DFT results

Compound	Space group	Case	Functional	Remark	Result
TiTaNb$_{2}$W$_{4}$	C2/m	-	DFT-HSE06	-	DOS within ~0.2 eV of E$_{F}$ 0.824 states/eV per atom
CaAgCuSi2	I-4m2	at 6 GPa	AM05	-	DOS within ~0.2 eV of E$_{F}$ 0.266 states/eV per atom
Zr$_{3}$MoC$_{2}$N$_{2}$	P$\bar{6}$m2	-	DFT (LDA)	-	DOS within ~0.2 eV of E$_{F}$ 0.240 states/eV per atom
A15 Ta$_{3}$Sn	-	(001)-plane biaxial strain: -3.6%, cell clamped out of plane	DFT-HSE06	-	DOS within ~0.2 eV of E$_{F}$ 0.764 states/eV per atom; strain energy 77.81 meV per atom; mean in-plane normal stress in the tension-positive convention -19.99 GPa
BaSrGa$_{2}$Sn$_{2}$	P4mm	at the lattice parameters of BaSrGa$_{2}$Al$_{2}$	r2SCAN+SOC	-	DOS within ~0.2 eV of E$_{F}$ 0.642 states/eV per atom
CaTi$_{2}$Cu$_{3}$	P4/mmm	-	DFT-HSE06	-	DOS within ~0.2 eV of E$_{F}$ 0.449 states/eV per atom; degree of spin polarisation around E$_{F}$ -22.44 %; largest local magnetic moment (spin contribution) 0.915 μ_B
LaIrGa3	I4mm	on the lattice of LaNiGa3	optB88-vdW	-	DOS within ~0.2 eV of E$_{F}$ 0.566 states/eV per atom
MgAgInSn	P3m1	-	DFT-PBEsol	-	DOS within ~0.2 eV of E$_{F}$ 0.295 states/eV per atom; mean Fermi velocity ⟨v$_{F}$⟩ 9.435 10⁵ m/s; Voigt–Reuss–Hill shear modulus 18.01 GPa; VRH-averaged elastic modulus E 48.38 GPa; single-crystal elastic constant C11 66.81 GPa; single-crystal elastic constant C12 47.53 GPa
Hf$_{2}$RhAu	P4/mmm	at the lattice parameters of Hf$_{2}$RhZn	r2SCAN+SOC	-	DOS within ~0.2 eV of E$_{F}$ 0.830 states/eV per atom; mean Fermi velocity ⟨v$_{F}$⟩ 5.079 10⁵ m/s
Sr$_{2}$ZrNbO$_{6}$	Pm	at the lattice parameters of Sr$_{2}$ZrTiO$_{6}$	DFT (LDA)	-	DOS within ~0.2 eV of E$_{F}$ 0.359 states/eV per atom
β1-Cu$_{3}$Al	Fm$\bar{3}$m	uniaxially strained by +0.75% along [111]	DFT (LDA)	-	DOS within ~0.2 eV of E$_{F}$ 0.266 states/eV per atom; mean Fermi velocity ⟨v$_{F}$⟩ 11.80 10⁵ m/s
BaPtAl$_{3}$	I4mm	at the lattice parameters of BaPtSi$_{3}$	DFT-r2SCAN	-	DOS within ~0.2 eV of E$_{F}$ 0.550 states/eV per atom
TaNb2Mo	Immm	on the lattice of HfNb2Mo	DFT-HSE06	-	DOS within ~0.2 eV of E$_{F}$ 0.828 states/eV per atom; mean Fermi velocity ⟨v$_{F}$⟩ 5.151 10⁵ m/s
K2NaAgF6	Fm-3m	on the lattice of K2NaCuF6	WC	doubtful: a missing or small moment may come from starting with too little spin, or none	DOS within ~0.2 eV of E$_{F}$ 0.867 states/eV per atom
TaWN	P31m	-	DFT-HSE06	-	DOS within ~0.2 eV of E$_{F}$ 0.348 states/eV per atom
L12 VRh$_{3}$	-	-	DFT-r2SCAN	-	DOS within ~0.2 eV of E$_{F}$ 0.553 states/eV per atom; mean Fermi velocity ⟨v$_{F}$⟩ 5.120 10⁵ m/s